Computed values

[Ag(CN)(H2O)2] in water, distorted T-shaped, singlet, ligand bound by 1 C; ligand, in any protonation state: cyanide / B3LYP-D4/C-PCM with no outer waters / bond length from Ag to the ligand's C: 2.045 Å / shortest bond length from Ag to water: 2.234 Å / longest bond length from Ag to water: 2.655 Å